{"formula": "Si0.5Ge0.5(100)-(2×1), with one Cl on each dimer atom", "case": "B2H6 adsorbed, 1.22 nm² cell, gas at 10 Pa", "xc": "transition-state theory on optB88-vdW//r²SCAN+rVV10", "remark": "not checked against measurements; one random arrangement of the alloy", "log10 of the equilibrium fractional coverage by the intact molecule, ignoring reactions (250 °C)": -8.0}
{"formula": "a-TiO2 (4.1 OH/nm²)", "case": "reaction C4H9S* + H* → BuSH at a full inhibitor layer of butanethiol (bound by BuSH + OH* → C4H9S* + H2O; 2.7 per nm²), 1.46 nm² cell", "xc": "r²SCAN+rVV10", "remark": "this method missed its lab check on layers' densities and losses; one patch of a glass that a learned potential made; the reference surface relaxed to a lower form", "reaction energy (to the adsorbed products) [eV]": -0.25, "reaction energy (to the separated products) [eV]": 0.76, "desorption energy of the gaseous product [eV]": 1.01}
{"formula": "a-Si3N4 with an areal density of 4.3 per nm² for NH2 and 4.3 per nm² for NH", "case": "reaction [C5H7O2]* + MoOF4 → F* + [C5H7O2]MoOF3 at a full inhibitor layer of acetylacetone (enol) (bound by Hacac + NH2* → C5H7O2* + NH3; 3.4 per nm²), less one molecule per cell,, 1.16 nm² cell", "xc": "HSE06-D3(BJ)//r²SCAN+rVV10", "remark": "not checked against measurements; an unconfirmed saddle; its edge-sharing tetrahedra may be unusually reactive; one patch of a glass that a learned potential made; the slab has a lower form", "transition-state energy (relative to the separated reactants) [eV]": 1.32, "activation barrier (from the adsorbed state) [eV]": 2.46}
{"formula": "isolated Tc⁰–Tc⁰ atom pair", "case": "lowest electronic state found, relative to the separate atoms", "xc": "scalar-relativistic r²SCAN", "remark": "not checked against measurements; r2SCAN's free Tc atom has a configuration that isn't the lowest in CCSD(T)", "interaction energy (1 Å apart) [eV]": 178.1, "interaction energy (1.1 Å apart) [eV]": 104.8, "interaction energy (1.2 Å apart) [eV]": 60.70, "interaction energy (1.3 Å apart) [eV]": 33.82, "interaction energy (1.4 Å apart) [eV]": 17.42, "interaction energy (1.5 Å apart) [eV]": 7.580}
{"formula": "O vacancy near the SiO2/4H-SiC interface on the polar basal-plane faces", "case": "3.1 Å into the amorphous SiO2 from interface 1, the Si face, (0001), of 4H-SiC against SiO2, total charge 0, reaction: Si-Si + H2O → Si-OH + H-Si", "xc": "r2SCAN meta-GGA", "remark": "one path at one site in one model; not checked against measurements", "reaction energy (final less initial state) [eV]": -0.89}
{"formula": "Bi at the Cu(111)/TaN(0001) coincidence interface with N-terminated WC-type TaN", "case": "one solute atom per 0.66 nm², matched at 4:3 surface cells, rotated by 30°, TaN strained by -0.6% and -0.6%", "xc": "r2SCAN meta-GGA", "remark": "this method missed its lab check; an idealized interface, with no sites tried inside the TaN; the fracture surfaces are metastable", "Rice-Wang change in the work of separation per solute atom (negative if embrittling) (solute on the TaN fracture surface) [eV]": -2.97, "change in the work of separation per area (solute on the TaN fracture surface) [J/m²]": -0.72}
{"formula": "amorphous HfO2 with 5.0 HBr nm⁻² adsorbed on the clean surface", "case": "1.20 nm² cell", "xc": "r²SCAN+rVV10", "remark": "a rebuilt layer, which a real surface needn't reach; one patch of a glass that a learned potential made", "highest occupied level of the slab's upper half (relative to vacuum) [eV]": -7.22, "lowest unoccupied level of the slab's upper half (relative to vacuum) [eV]": -3.44}
{"formula": "BaF2 (barium difluoride)", "sg": "#225", "case": "brittle cleavage parallel to the (110) crystallographic plane, fluorite-type structure, with a stepped cut in a cell of 4.38 × 12.39 Å", "xc": "HSE06 on r²SCAN geometries", "remark": "not checked against measurements", "relaxed work of separation (both faces together, for the lowest structure found in r2SCAN) [J/m²]": 0.788}
{"formula": "gas-phase reaction NiMe2(tmeda) → NiMe2 + tmeda", "case": "tmeda: tetramethylethylenediamine", "xc": "a collision-limit estimate on ωB97M-V//PBE0-D3(BJ)", "remark": "not checked against measurements; unsure, as CCSD(T) disagrees; a ground state's spin is unsure", "log10 of an upper bound on the high-pressure rate constant in s⁻¹ (200 °C)": 2.3, "log10 of an upper bound on the high-pressure rate constant in s⁻¹ (300 °C)": 5.6, "log10 of an upper bound on the high-pressure rate constant in s⁻¹ (400 °C)": 7.8}
{"formula": "low-density a-InGaZnO4 (ρ = 5.53 g/cm³)", "case": "O atom (bonded to 1 In and 2 Ga; 3.11 Å from the defect) at an O vacancy holding one H (charge -1; as H on metal; the missing O was bonded to 1 In and 2 Ga; nearest metals Ga at 1.6 Å, In at 2.3 Å, Ga at 2.6 Å, Zn at 3.5 Å and Ga at 3.5 Å)", "xc": "r2SCAN meta-GGA", "remark": "not checked against measurements; a learned potential made the glass; metals trap two of the electrons, and in HSE06 such forms are almost never as stable as charge +1; includes a lasting rearrangement of the glass; without the cell's charged background, about 0.2 eV higher per unit of positive charge; with the core hole its sign may differ", "initial-state O 1s binding-energy shift (relative to its element's mean in the defect-free film) [eV]": 0.08, "initial-state O 1s binding-energy shift (relative to the same atom without the defect) [eV]": 0.01}
{"formula": "C diffusion along the Σ9 (221)[1-10] STGB in fcc Rh", "xc": "DFT (PBEsol)", "remark": "the same calculation in r2SCAN missed its lab check", "segregation energy from its most stable site in bulk Rh (negative if bound) [eV]": -0.65}
{"formula": "CH3O adsorbed on Ru(10-11)", "xc": "RPBE//rev-vdW-DF2", "remark": "the same calculation in rev-vdW-DF2 missed its lab check", "formation energy (against CH4(g), H2O(g) and H2(g)) [eV]": 0.90}